Calculated properties

With PBEsol ΔSCF on r2SCAN+rVV10 geometries, we obtain for a surface Cu atom (bonded to 8 Cu, and to N of the adsorbate; 0.2 Å above the adsorbate-free surface's top heavy atom; one of 3 alike) beside the adsorbed product of the step N2H4 → NHNH2* + H* (N2H4 dissociates at a bond to H) on pristine Cu(100) (surface concentration Γ = 0.99 nm⁻²) (remark: the product may have lower forms) an EB(Cu 2p3/2) (EF = 0, calibrated to one experimental line) of 932.53 eV and a copper 2p3/2 core-electron binding energy shift (ΔCEBE) from the same level in the substrate of -0.28 eV.